Calculated properties

(0001)-oriented CuNi3Co2 surface [P-3m1], 6.1 Å thick layer
functional: PBEsol+DMFT
largest lasting moment of a d shell in the paramagnet: 1.267 μB
largest instantaneous moment of a d shell: 1.729 μB
mass enhancement of the quasiparticles: 3.091

MgAuSb [F-43m]
functional: r2SCAN meta-GGA
volume: 23 Å³/atom

Nb2AsP [P1], neutral Nb vacancy (site 1 of 4), 24-atom host supercell, chemical potentials taken from the elemental phases
functional: GGA-PBEsol
formation energy: 4.3 eV

Na8SbSe7 [P-6m2], close pair
functional: HISS
calculated gap between filled and empty levels: 0.693 eV
net spin moment of the cell: 2 μB
largest spin moment on one atom: 0.392 μB